Computed values

When the first transition state (TS1) along the pathway by which H3PO4 breaks the W–O bond of WO2(OH)-OWO2OH (a cluster representing WO3) in water (no further explicit waters, etchant at 1 mol/L, a path on which the metal first binds the new group; at this point: W-O forms) is calculated with ωB97M-V/SMD//B3LYP-D4, the W-O Wiberg bond order (bond to the leaving group) is 0.79, the intrinsic atomic orbital charge on the central W is 2.15 e, the intrinsic atomic orbital charge on the leaving O is -0.80 e and the W-O Wiberg bond order (forming bond) is 0.04.

We ran ωB97M-V/SMD//B3LYP-D4 on the transition state in the aqueous cleavage of the W-O bond of WO2(OH)-OWO2OH (a cluster model of WO3) by OH⁻ (3 further explicit waters, etchant at 1 mol/L, hydrolysis; at this point: W-O breaks) (remark: the vibrations don't confirm a saddle) and found that its W-O Wiberg bond order (bond to the leaving group) is 0.09 and its intrinsic atomic orbital charge on the leaving O is -0.74 e.

We ran ωB97M-V/SMD//B3LYP-D4 on the third intermediate in the aqueous cleavage of the W-O bond of WO2(OH)-OWO2OH (a cluster model of WO3) by H2O2 (keeping its O-O bond) (3 further explicit waters, etchant at 1 mol/L, a path on which the metal first binds the new group; at this point: with the bond whole and a new group other than water on the metal) and found that its W-O Wiberg bond order (bond to the leaving group) is 0.98, its intrinsic atomic orbital charge on the central W is 2.13 e and its intrinsic atomic orbital charge on the leaving O is -0.80 e.